{"compound": "NbCo4Ag", "space_group": "F-43m", "method": "LDA", "elastic stiffness coefficient c44 [GPa]": 115.4, "maximum site-projected spin moment [μ_B]": 0.675, "magnetocrystalline anisotropy K per atom (K > 0 for an easy axis) [meV atom⁻¹]": 0.000, "K_MCA (> 0 for an easy axis) [MJ/m³]": 0.000, "orbital moment of the most magnetic element [μ_B]": 0.050, "polycrystalline Poisson's ratio ν (Hill average)": 0.308}